DFT results

| Crystal | System | Theory | Remark | Result |
|---|---|---|---|---|
| clean Cu(111) surface | reaction [C5H9O2]* + Hf(NMe2)4 → NMe2* + [C5H9O2]Hf(NMe2)3* (Hf(NMe2)4 = tetrakis(dimethylamido)hafnium) at a full inhibitor layer of pivalic acid (bound by tBuCOOH → C5H9O2* + ½ H2; 3.4 per nm²), 1.48 nm² cell | optB88-vdW//r2SCAN+rVV10 | not checked against measurements | energy of the adsorbed products relative to the separated reactants -0.31 eV |
| amorphous InGa₃Zn₂O₈ with an amorphous HfO₂ overlayer | O vacancy with added N (charge +1; 6.7 Å into the amorphous InGa3Zn2O8 from the interface; nearest its centre are N at 0.0 Å, O at 1.5 Å and Ga at 2.0 Å) in a stack | PBEsol on HSE06 geometries | atoms' shifts narrowly missed their lab check; one small model of the interface; includes a wider rearrangement of the stack | defect-induced initial-state Zn 2p CLS of a single atom at 3.0 Å from the centre of the defect 0.01 eV; initial-state O 1s binding-energy shift caused by the defect (mean over 2 atoms 3.1 Å from the defect's centre, the 3rd highest in value of 3 sorts there) -0.20 eV; change in O 1s binding energy on introducing the defect (initial-state model, single-atom value, 2nd highest among 3 kinds of site 3.1 Å from the defect centre) 0.01 eV; change in O 1s binding energy on introducing the defect (initial-state model, single-atom value, highest among 3 kinds of site 3.1 Å from the defect centre) 0.13 eV; defect-induced initial-state O 1s CLS of a single atom at 3.2 Å from the centre of the defect 0.12 eV; defect-induced initial-state O 1s CLS of a single atom at 3.3 Å from the centre of the defect 0.06 eV |
| Sc-doped polar orthorhombic ZrO₂ (Pca2₁) with Sc on 6.25% of cation sites and charge-compensating vacancies on 1.56% of O sites | (001) film at 0% biaxial strain, one quasi-random Zr30Sc2O63 cell, uniform polarization reversal with oxygen crossing the cation planes, through Pbcm | HSE06 on r2SCAN+rVV10 geometries | - | theoretical energy gap (at the transition state) 4.77 eV |
| gas-phase dissociative ionization e⁻ + GaMe2(O2CH) → GaMe(O2CH) + CH3⁺ + 2 e⁻ | - | ωB97M-V//ωB97X-D3(BJ) | not checked against measurements | thermochemical threshold at 0 K 13.08 eV |
| Co atom inserted into amorphous GeSe₂ | charge 0, mean over cells' lowest sites | DD-PBE0 on r2SCAN geometries | not checked against measurements; a learned potential made the glass; the guest binds to a flaw of the glass in some cells | solution energy (atomic Co reference) -4.36 eV |
| amorphous In-Ga-Zn oxide (In:Ga:Zn = 1:3:2) | Ga atom (neighbours O at 1.82, 1.83, 1.87 and 1.88 Å; nearest metal Ga at 2.91 Å; 4.63 Å from the defect) at an O vacancy (charge +1; the missing O was bonded to 3 Ga; nearest metals Ga at 1.9 Å, Ga at 1.9 Å, Ga at 2.1 Å, Ga at 3.5 Å and Ga at 3.6 Å) | r²SCAN | a learned potential made the glass; this form is never the stable one in HSE06 | s-projected atomic spin population (PAW sphere) 0.003 electrons; p-electron spin moment of the atom within its PAW sphere 0.002 electrons; d component of the site-projected spin magnetisation (PAW sphere) 0.001 electrons |
| Zr₂Al₂O₇ glass | reaction Al-O + H2O → Al-OH + H-O of one molecule with one Al-O bond, at one 1.81 Å bond picked as typical, with the attacked Al bonded to 5 O, and the leaving O to 1 Al and 2 Zr at angles of 112° and 133° to the bond | PBE0-D3(BJ) on r2SCAN+rVV10 geometries | a learned potential made the glass; the attacked bond doesn't fully break; a higher saddle may lie on the way | theoretical transition-state band gap at Γ 5.83 eV |
| the aqueous equilibrium [In(C6H5O2)(H2O)5]²⁺ ⇌ [In(C6H4O2)(H2O)4]⁺ + H2O + H⁺ | ligand, in any protonation state: catecholate | LC-ωPBE-D3(BJ)/SMD//B3LYP-D4 with no outer waters and a literature proton hydration energy | the same calculation in ωB97M-V/SMD missed its lab check; the method's mean absolute error on like measurements is 4.1 log units | pK_a at 25 °C -2.1 |
| Si(100)-(2×1), with one NH2 and one H on each dimer, and every NH2 on the same side of the row | band of the Si-H stretch of SiH bonded to three Si (one mode per cell) at the reacting site after the step N-H* + SiMe3(NMe2) → N-SiMe3* + HNMe2, 1.2 nm² cell | rev-vdW-DF2 | the product may have lower forms | mean length of the bonds involved in the stretch 1.507 Å |
| surface decomposition of CHNH* to HCN* + H* on the Si termination of NiSi₂(111) | - | harmonic transition-state theory on r2SCAN+rVV10//rev-vdW-DF2 | the same calculation in rev-vdW-DF2 missed its lab check on barriers | log10 of the forward rate constant in s⁻¹ at 200 °C -2.0; log10 of the forward rate constant in s⁻¹ at 300 °C 0.6; log10 of the forward rate constant in s⁻¹ at 400 °C 2.4; log10 of the backward rate constant in site⁻¹ s⁻¹ at 300 °C and unit coverages 2.7 |
| HF-adsorbed InP(110) (surface density 8.2 HF nm⁻², no preadsorbed species) | 1.47 nm² cell | r2SCAN+rVV10 | a rebuilt layer, which a real surface needn't reach; from a provisional projection | avg. ICOHP (P–In back bonds, intact), before modification, surface P binding 2 added H -5.07 eV; final-state average ICOHP of the unbroken back bonds to In of surface P atoms having 2 added H neighbours -4.74 eV |
| amorphous Si₂N₂O with NH₂, OH and NH surface densities of 1.7, 3.4 and 3.4 nm⁻², respectively | etch step (*NH)2(*O)SiF + HF(g) → (*NH)(*O)SiF2 + *NH2 (HF breaking the Si-N back bond), at the Si that starts bonded to F at 1.59, O at 1.64, N at 1.69 and N at 1.71 Å, whose 1.71 Å bond breaks, 1.18 nm² cell | transition-state theory on HSE06-D3(BJ)//r2SCAN+rVV10 | r2SCAN+rVV10 missed its lab check on barriers; its edge-sharing tetrahedra may be unusually reactive; one patch of a glass that a learned potential made; one site of one small amorphous model; the surface is metastable, as it has a lower form | log10 of the reaction rate per free site in s⁻¹ from the gas phase at 1 Torr and 25 °C -5.1; log10 of the reaction rate per free site in s⁻¹ from the gas phase at 1 Torr and 250 °C -2.0; log10 of the reaction rate per free site in s⁻¹ from the gas phase at 1 Torr and 600 °C -0.3; common logarithm of the rate coefficient in s⁻¹ for crossing the barrier from the adsorbed state at 25 °C -4.8; common logarithm of the rate coefficient in s⁻¹ for crossing the barrier from the adsorbed state at 250 °C 2.5; common logarithm of the rate coefficient in s⁻¹ for crossing the barrier from the adsorbed state at 600 °C 6.3 |